DFT results

With HSE06, we obtain for substitutional Si–S vacancy complex, with Si at the Mo site, in freestanding monolayer 2H-MoS2 (remark: not checked against measurements) a binding energy (neutral defects, energy cost of separating the pair) of 2.03 eV.